{"compound": "gaseous Si(iBu)F3", "system": "name: trifluoro(isobutyl)silane", "method": "G0W0@ωB97X-D3(BJ)//ωB97X-D3(BJ)", "remark": "not checked against measurements", "binding energy of occupied level 18 counted down from the HOMO, degenerate levels counted once [eV]": 22.8, "binding energy of occupied level 19 counted down from the HOMO, degenerate levels counted once [eV]": 26.0, "binding energy of occupied level 20 counted down from the HOMO, degenerate levels counted once [eV]": 37.5, "binding energy of occupied level 21 counted down from the HOMO, degenerate levels counted once [eV]": 38.3}
{"compound": "gaseous Ge(OEt)4", "system": "name: tetraethoxygermane", "method": "G0W0@ωB97X-D3(BJ)//ωB97X-D3(BJ)", "remark": "not checked against measurements", "binding energy of occupied level 18 counted down from the HOMO, degenerate levels counted once [eV]": 20.3, "binding energy of occupied level 19 counted down from the HOMO, degenerate levels counted once [eV]": 21.0, "binding energy of occupied level 20 counted down from the HOMO, degenerate levels counted once [eV]": 24.0, "binding energy of occupied level 21 counted down from the HOMO, degenerate levels counted once [eV]": 30.4, "binding energy of occupied level 22 counted down from the HOMO, degenerate levels counted once [eV]": 31.3}